Crystal, Symmetry, Method, Result
tetragonal Cr1 O6 Sr2 Zr1, P4/mmm, GGA-PBEsol, net magnetic moment 0.2 μB per atom
orthorhombic Ge1 Ni1 O4 Zn1, Pnma, PBE+U, volume 11 Å³ per atom